DFT results

Q: What does r2SCAN give for ZrRh2Cu (P4/mmm)?
A: The real dielectric function ε1(633 nm) is 23 and the ε2 at 633 nm is 26.

Q: What does r2SCAN give for NaIr2Ga2 (P4/mbm)?
A: The real dielectric function ε1(633 nm) is -3.3 and the ε2 at 633 nm is 14.

Task: estimate the r2SCAN result for Mg3Au2Ga3 (Cmcm).
Answer: real dielectric function ε1(633 nm) -11 and ε2 at 633 nm 19

Q: What does r2SCAN give for CuAu2Zn (P4/mmm)?
A: The real dielectric function ε1(633 nm) is -13 and the ε2 at 633 nm is 5.0.

Task: estimate the r2SCAN result for Sc3Cu2Al7 (R-3m).
Answer: real dielectric function ε1(633 nm) 0.28 and ε2 at 633 nm 28

Task: estimate the r2SCAN result for CaCu3Al2 (Cmmm).
Answer: real dielectric function ε1(633 nm) -6.1 and ε2 at 633 nm 8.9

Q: What does r2SCAN give for MgRuGa (I4mm)?
A: The real dielectric function ε1(633 nm) is 5.5 and the ε2 at 633 nm is 13.

Q: What does r2SCAN+rVV10 give for BaN (C2/m)?
A: The real dielectric function ε1(633 nm) is 1.2 and the ε2 at 633 nm is 3.2.

Q: What does r2SCAN give for NdAuGe (P6_3mc)?
A: The real dielectric function ε1(633 nm) is -7.0 and the ε2 at 633 nm is 23.

Task: estimate the r2SCAN result for Ca2Ni3PdAs4 (P-4m2).
Answer: real dielectric function ε1(633 nm) -7.1 and ε2 at 633 nm 10

Q: What does r2SCAN give for La3InAl2 (P-3m1)?
A: The real dielectric function ε1(633 nm) is -3.4 and the ε2 at 633 nm is 20.

Q: What does r2SCAN+rVV10 give for BaMgAs2 (I4/mmm)?
A: The real dielectric function ε1(633 nm) is 3.2 and the ε2 at 633 nm is 1.3.

Q: What does r2SCAN give for La4Ag2Au3 (C2/m)?
A: The real dielectric function ε1(633 nm) is -9.5 and the ε2 at 633 nm is 14.

Task: estimate the r2SCAN result for Ca3AuSn2 (P4/mmm).
Answer: real dielectric function ε1(633 nm) -7.8 and ε2 at 633 nm 11

Task: estimate the r2SCAN+rVV10 result for GaTh5Se4 (I4/m).
Answer: real dielectric function ε1(633 nm) -4.0 and ε2 at 633 nm 9.1

Q: What does r2SCAN give for Y2Pd2Ga (Immm)?
A: The real dielectric function ε1(633 nm) is -7.1 and the ε2 at 633 nm is 14.